Calculated properties

Q: What does ωB97M-V/SMD//B3LYP-D4 give for the first intermediate in the aqueous cleavage of the Si-O bond of SiF3-OSiH3 (a cluster model of SiO2) by HO2⁻ (keeping its O-O bond) (3 further explicit waters, etchant at 1 mol/L, associative path; at this point: adduct)?
A: The Si-O Wiberg bond order (bond to the leaving group) is 0.68, the intrinsic atomic orbital (IAO) charge on the Si center is 1.99 e and the q_IAO(leaving O) is -1.03 e.

Q: What does ωB97M-V/SMD//B3LYP-D4 give for the second intermediate in the aqueous cleavage of the Si-O bond of SiF3-OB(OH)3⁻ (a cluster model of borosilicate glass) by HF with H3O⁺ (3 further explicit waters, etchant at 1 mol/L, its parts already together, associative path; at this point: adduct)?
A: The Si-O Wiberg bond order (bond to the leaving group) is 0.62, the intrinsic atomic orbital (IAO) charge on the Si center is 2.06 e and the q_IAO(leaving O) is -0.77 e.